With r2SCAN-D4/SMD//B3LYP-D4, we obtain for the SiF3-N(SiH3)2 + HF reaction in water (Si–N bond breaking, silicon nitride cluster model) (no further explicit waters, etchant at 1 mol/L, associative path) (remark: this method missed its lab check; the change with temperature is unreliable; ωB97M-V's Si-N barriers are far below those from measured etch rates) a per-bond log10 TST rate (rate in s⁻¹) for 1 M etchant at T = 80 °C of -0.7. Calculations on Si–Ge bond oxidation in Si(GeH3)(OH)F-GeH3 (SiGe cluster model) by aqueous H2O2 (explicit solvation by 3 extra waters, 1 molar etchant, oxidation in more than one elementary step) with ωB97M-V/C-PCM//B3LYP-D4 (remark: this method missed its lab check; the change with temperature is unreliable; ωB97M-V's barriers for Ge and SiGe are far above those from measured etch rates) yield a per-bond log10 TST rate (rate in s⁻¹) for 1 M etchant at T = 80 °C of -1.2. Calculations on Si–Ge bond oxidation in SiH(GeH3)2-GeH3 (SiGe cluster model) by aqueous H2SO5 (1 mol dm⁻³ preassociated etchant, 3 further water molecules treated explicitly, oxidation in one elementary step) with LC-ωPBE-D3(BJ)/SMD//B3LYP-D4 (remark: this method missed its lab check; the change with temperature is unreliable; ωB97M-V's barriers for Ge and SiGe are far above those from measured etch rates) yield a log10(k_Eyring/s⁻¹) per bond at 80 °C with 1 mol/L pre-associated etchant of -12.2 and a log10(k_Eyring/s⁻¹) per bond at 130 °C with 1 mol/L pre-associated etchant of -10.3. With PBE0-D3(BJ)/SMD//B3LYP-D4, we obtain for the cleavage of the Si–Si bond in the Si cluster model Si(OH)3-Si(SiH3)3 by aqueous OH⁻ (3 extra explicit H2O, [etchant] = 1 M, associative pathway) (remark: this method missed its lab check; the change with temperature is unreliable) a per-bond log10 TST rate (rate in s⁻¹) for 1 M etchant at T = 80 °C of 3.3. Calculations on aq. ClO⁻ oxidation of GeH(SiH3)2-SiH3 (Ge-Si bond, cluster model for SiGe) (explicit solvation by 3 extra waters, 1 molar etchant, oxidation in more than one elementary step) with PBE0-D3(BJ)/SMD//B3LYP-D4 (remark: this method missed its lab check; the change with temperature is unreliable; only the oxidant's O transfer was searched, and its Cl transfer may be much faster; ωB97M-V's barriers for Ge and SiGe are far above those from measured etch rates) yield a per-bond log10 TST rate (rate in s⁻¹) for 1 M etchant at T = 80 °C of 4.5. With PBE0-D3(BJ)/SMD//B3LYP-D4, we obtain for aq. HO2⁻ oxidation of SiH2(SiH3)-SiH3 (Si-Si bond, Si cluster model) (explicit solvation by 2 extra waters, 1 molar etchant, oxidation in more than one elementary step) (remark: this method missed its lab check; the change with temperature is unreliable) a per-bond log10 TST rate (rate in s⁻¹) for 1 M etchant at T = 80 °C of 3.9. With LC-ωPBE-D3(BJ)/SMD//B3LYP-D4, we obtain for the aqueous cleavage of the Si-O bond of Si(OH)3-OSi(NH2)3 (a cluster model of silicon oxynitride) by HF2⁻ (3 further explicit waters, etchant at 1 mol/L, associative path) (remark: this method missed its lab check; the change with temperature is unreliable) a per-bond log10 TST rate (rate in s⁻¹) for 1 M etchant at T = 80 °C of 5.7. With ωB97M-V/C-PCM//B3LYP-D4, we obtain for OH⁻-mediated Ga–N bond scission in the GaN model cluster GaF2(H2O)-NHGa(OH)2(H2O) in water (microsolvated by 3 additional H2O, c(etchant) = 1 mol/L, bond hydrolysis) (remark: this method missed its lab check; the change with temperature is unreliable; the metal has fewer neighbors than in many solids, so may react far more easily than its film; the metal may hold too few waters; ωB97M-V's barriers on metals are below measured ones; forms with a further bridge, which can be much lower, were left out) a per-bond log10 TST rate (rate in s⁻¹) for 1 M etchant at T = 80 °C of 6.3. With ωB97M-V/C-PCM//B3LYP-D4, we obtain for silicon oxidation by aqueous H2SO5 in the cluster approximation (Si-Si bond of Si(SiH3)3-SiH3) (1 mol dm⁻³ preassociated etchant, 3 further water molecules treated explicitly, oxidation in one elementary step) (remark: this method missed its lab check; the change with temperature is unreliable; another saddle is lower in this method) a log10(k_Eyring/s⁻¹) per bond at 80 °C with 1 mol/L pre-associated etchant of -10.9 and a log10(k_Eyring/s⁻¹) per bond at 130 °C with 1 mol/L pre-associated etchant of -9.1. Calculations on the oxidation of SiH2F-SiH3 (a cluster analogue of silicon) at its Si-Si linkage by H2O2 plus HF in aqueous media (1 mol dm⁻³ preassociated etchant, 3 further water molecules treated explicitly, oxidation in one elementary step) with r2SCAN-D4/SMD//B3LYP-D4 (remark: this method missed its lab check; the change with temperature is unreliable) yield a log10(k_Eyring/s⁻¹) per bond at 80 °C with 1 mol/L pre-associated etchant of 5.6. With ωB97M-V/C-PCM//B3LYP-D4, we obtain for the aqueous cleavage of the Si-H bond of Si(OH)-H on an edge of a ten-atom cage cut from silicon and capped with H, as on a (100) face (a cluster model of silicon) by NH2O⁻ (3 further explicit waters, etchant at 1 mol/L, associative path) (remark: this method missed its lab check; the change with temperature is unreliable) a per-bond log10 TST rate (rate in s⁻¹) for 1 M etchant at T = 80 °C of 4.8. Calculations on Si–N bond cleavage in Si(NH2)2(OH)-NHSiH3 (silicon nitride cluster model) via acid hydrolysis with aqueous H3O⁺ (4 extra explicit H2O, [etchant] = 1 M, associative pathway) with LC-ωPBE-D3(BJ)/SMD//B3LYP-D4 (remark: this method missed its lab check; the change with temperature is unreliable; probably overstates the barrier, as another protonated group would leave first; ωB97M-V's Si-N barriers are far below those from measured etch rates) yield a per-bond log10 TST rate (rate in s⁻¹) for 1 M etchant at T = 80 °C of 3.8 and a per-bond log10 TST rate (rate in s⁻¹) for 1 M etchant at T = 160 °C of 5.2. With ωB97M-V/C-PCM//B3LYP-D4, we obtain for the aqueous oxidation of the Si-Si bond of SiH2-SiH2 in the ring SiH2(SiH2)4 (a cluster model of amorphous silicon) by H2O2 (explicit solvation by 3 extra waters, 1 molar etchant, oxidation in more than one elementary step) (remark: this method missed its lab check; the change with temperature is unreliable) a per-bond log10 TST rate (rate in s⁻¹) for 1 M etchant at T = 80 °C of -9.4. Calculations on H2O2/F⁻ oxidation of the Si-H bond in the SiGe cluster model SiH2(GeH3)-H, in water (extra explicit H2O: 3, etchant: 1 M and preassociated, oxidation: multistep) with PBE0-D3(BJ)/SMD//B3LYP-D4 (remark: this method missed its lab check; the change with temperature is unreliable) yield a log10(k_Eyring/s⁻¹) per bond at 80 °C with 1 mol/L pre-associated etchant of -4.8. With LC-ωPBE-D3(BJ)/SMD//B3LYP-D4, we obtain for the Si–N scission reaction between F⁻ and a water-solvated silicon nitride cluster (SiF3-NHSiH3) (6 extra explicit H2O, [etchant] = 1 M, associative pathway) (remark: this method missed its lab check; the change with temperature is unreliable; another path, with a much lower barrier, may be taken instead; ωB97M-V's Si-N barriers are far below those from measured etch rates) a per-bond log10 TST rate (rate in s⁻¹) for 1 M etchant at T = 80 °C of 8.3. Calculations on the aqueous oxidation of the Si-Si bond of Si(OH)3-SiH2CH3 (a cluster model of carbon-doped silicon) by H2O2 (explicit solvation by 3 extra waters, 1 molar etchant, oxidation in more than one elementary step) with ωB97M-V/C-PCM//B3LYP-D4 (remark: this method missed its lab check; the change with temperature is unreliable) yield a per-bond log10 TST rate (rate in s⁻¹) for 1 M etchant at T = 80 °C of -3.8. Calculations on the aqueous cleavage of the Si-C bond of Si(OH)2-CH2 in the ring Si(OH)2CH2(SiH2CH2) (a cluster model of SiC or SiCO) by water (in neat water with 3 additional explicit waters, direct route without adduct formation) with LC-ωPBE-D3(BJ)/SMD//B3LYP-D4 (remark: this method missed its lab check; the change with temperature is unreliable) yield a lg(k/s⁻¹) per bond from Eyring theory in pure H2O at 80 °C of -8.3 and a lg(k/s⁻¹) per bond from Eyring theory in pure H2O at 160 °C of -6.1. With LC-ωPBE-D3(BJ)/SMD//B3LYP-D4, we obtain for HF2⁻-mediated Ta–O bond scission in the Ta2O5 model cluster TaO(OH)2-OTaO(OH)2 in water (explicit solvation +1 H₂O, etchant 1 mol·L⁻¹, initial binding of the incoming group at the metal) (remark: this method missed its lab check; the change with temperature is unreliable; the metal has fewer neighbors than in many solids, so may react far more easily than its film; the metal may hold too few waters; with so few waters the barrier may be far off; ωB97M-V's barriers on metals are below measured ones; forms with a further bridge, which can be much lower, were left out) a per-bond log10 TST rate (rate in s⁻¹) for 1 M etchant at T = 80 °C of 3.5. With r2SCAN-D4/SMD//B3LYP-D4, we obtain for Si–C bond breaking by OH⁻ ions in aqueous solution for Si(OH)3–CF3, a cluster model of an unexposed or plasma-treated low-k dielectric film (3 extra explicit H2O, [etchant] = 1 M, associative pathway) (remark: this method missed its lab check; the change with temperature is unreliable) a per-bond log10 TST rate (rate in s⁻¹) for 1 M etchant at T = 80 °C of 5.5. With PBE0-D3(BJ)/SMD//B3LYP-D4, we obtain for the aqueous cleavage of the Si-C bond of Si(CH3)(OH)2-CH3 (a cluster model of a low-k organosilicate) by acid hydrolysis with H3O⁺ (3 further explicit waters, etchant at 1 mol/L, dissociative path) (remark: this method missed its lab check; the change with temperature is unreliable; probably too high, as the hydronium must stay beside the bond) a per-bond log10 TST rate (rate in s⁻¹) for 1 M etchant at T = 80 °C of -11.4 and a per-bond log10 TST rate (rate in s⁻¹) for 1 M etchant at T = 160 °C of -8.7. Calculations on In–Sb bond oxidation in In(OH)2(H2O)-SbH2 (InSb cluster model) by aqueous H2O2 (explicit solvation by 3 extra waters, 1 molar etchant, oxidation in more than one elementary step) with LC-ωPBE-D3(BJ)/SMD//B3LYP-D4 (remark: this method missed its lab check; the change with temperature is unreliable; the metal has fewer neighbors than in many solids, so may react far more easily than its film; the metal may hold too few waters; ωB97M-V's barriers on metals are below measured ones) yield a per-bond log10 TST rate (rate in s⁻¹) for 1 M etchant at T = 80 °C of -7.7. With PBE0-D3(BJ)/SMD//B3LYP-D4, we obtain for Ga–As bond oxidation in Ga(OH)2(H2O)-AsH2 (GaAs cluster model) by aqueous H2O2 (explicit solvation by 3 extra waters, 1 molar etchant, oxidation in more than one elementary step) (remark: this method missed its lab check; the change with temperature is unreliable; B3LYP-D4 and ωB97M-V disagree, so the saddle may be misplaced; the metal has fewer neighbors than in many solids, so may react far more easily than its film; the metal may hold too few waters; ωB97M-V's barriers on metals are below measured ones) a per-bond log10 TST rate (rate in s⁻¹) for 1 M etchant at T = 80 °C of -2.3. Calculations on aqueous Al-O scission with HCl as the etching species (AlCl2(H2O)-OAl(OH)2(H2O) cluster for Al2O3) (explicit solvation by 3 extra waters, 1 molar etchant in preassociated form, bond from metal to entering group formed first) with LC-ωPBE-D3(BJ)/SMD//B3LYP-D4 (remark: this method missed its lab check; the change with temperature is unreliable; the metal has fewer neighbors than in many solids, so may react far more easily than its film; the metal may hold too few waters; ωB97M-V's barriers on metals are below measured ones; forms with a further bridge, which can be much lower, were left out) yield a log10(k_Eyring/s⁻¹) per bond at 80 °C with 1 mol/L pre-associated etchant of 3.6. With ωB97M-V/C-PCM//B3LYP-D4, we obtain for the aqueous cleavage of the Si-C bond of Si(OSiH3)2(OH)-CH3 (a cluster model of a low-k organosilicate) by water (helped by NH3) (3 further explicit waters, etchant at 1 mol/L, associative path) (remark: this method missed its lab check; the change with temperature is unreliable) a per-bond log10 TST rate (rate in s⁻¹) for 1 M etchant at T = 80 °C of -13.7.